When rock-salt SnTe is calculated with DFT (PBE), the bulk modulus is 41 GPa. In the lab, it shows a bulk modulus of 45.7 GPa (cubic, single crystal, 80 K, from single-crystal elastic constants).
When CsAlO2 (Fd-3m) ((001) biaxial strain, ε∥ = +2%, ε⊥ = 0) is calculated with HSE06@PBE, the computed smallest direct gap is 5.874 eV.